{"formula": "K₂LaLuTe₄", "sg": "#12", "xc": "DFT-PBE", "theoretical electronic band gap [eV]": 1.36}
{"formula": "chalcopyrite MgP₂Si", "case": "uniaxially strained by +0.8% along [001]", "xc": "SCAN", "harmonic average of the effective mass of holes over crystal directions [m_0]": 0.368, "strain-induced change in total energy [meV atom⁻¹]": 0.180, "uniaxial normal stress (compression negative) [GPa]": 0.358}
{"formula": "AlInN₂", "sg": "#156", "xc": "GW (G0W0@LDA)", "theoretical electronic band gap [eV]": 2.02, "experiment": "Al0.5In0.5N (alloy, wurtzite, P63mc): optical gap 2.56 eV (film, sputtered on sapphire, degenerate n-type 10^20-10^21 cm-3, Burstein-Moss shifted)"}
{"formula": "MgZnO2", "sg": "P-4m2", "xc": "PET-OMat-S (machine-learned potential)", "cell volume per atom [Å³/atom]": 12.3}
{"formula": "CaSrSn2O6", "sg": "P4/mmm", "xc": "DFT-r2SCAN", "elastic stiffness c33 [GPa]": 330.7, "elastic stiffness c44 [GPa]": 82.26, "Voigt-Reuss-Hill Poisson ratio ν_VRH": 0.260, "polycrystalline longitudinal sound velocity [km/s]": 7.162, "polycrystalline transverse sound velocity [km/s]": 4.080, "Debye temperature (elastic) [K]": 571.7}
{"formula": "O₄RuV", "sg": "#65", "case": "+2% biaxial (001) strain at constant perpendicular cell length", "xc": "DFT-PBE", "theoretical electronic band gap [eV]": 0.00}
{"formula": "Li4BN2Cl", "sg": "P4/mmm", "xc": "HSE06@PBE", "theoretical electronic band gap [eV]": 3.38}
{"formula": "RuRh2Co3", "sg": "P3m1", "xc": "DFT-PBE", "ΔH_f [eV atom⁻¹]": 0.08}